Simulation summary

Within rev-vdW-DF2, single Ag atom on freestanding pristine monolayer 1H-TaS2 (at the transition state for passing through) is found to have a d⊥ from the sheet mid-plane of 1.52 angstrom, a QTAIM charge of Ag of 0.21 e, a m_Hirshfeld(Ag) of 0.00 Bohr magnetons, a total spin moment of the cell of 0 Bohr magnetons, a shortest Ag–S distance d_min of 2.28 angstrom and a shortest Ag–Ta distance d_min of 2.81 angstrom.